DFT results

Q: What does r²SCAN+rVV10 give for O2_S substitutional complex in monolayer 1T-HfS2 without substrate (remark: depends on the cell's size; one charge is never the lowest in HSE06 (negative U); such values missed their lab check)?
A: The acceptor level (−/0) above E_v is 1.66 eV, the acceptor level (−/0) below E_c is -0.04 eV and the vacuum-referenced (0/-1) charge transition level is -5.04 eV.